DFT results

We ran r2SCAN on Ca3GeO8Sr3 in C2/m, #12 and found that its enthalpy of formation is -2.81 eV per atom.
We ran HSE06 on CSi5Sn2 in Cmm2, #35 (remark: doubtful: it includes the strain energy of another functional's geometry) and found that its enthalpy of formation is 0.38 eV per atom.
When CGePbSi8Sn in P1, #1 is calculated with TM (remark: doubtful: it includes the strain energy of another functional's geometry), the enthalpy of formation is 0.24 eV per atom.
We ran r²SCAN-L on Ba2MgSb2 in P-3m1, #164 and found that its enthalpy of formation is -0.78 eV per atom.